[LDA] Al6Ag2NiPt in Cm, silicon on the aluminum site (Si(Al)) (next to 3 Ag, 6 Al, 1 Ni and 1 Pt), 5.56% Si: a = 12.51 angstrom, length of lattice vector b = 4.207 angstrom, lattice parameter c = 7.302 angstrom, doped-site bond distance d_avg, averaged over the 11 nearest neighbours = 2.824 angstrom, ΔV_atom/V_atom = -0.218 %
[PBE] In in Im-3m: a = 3.810 angstrom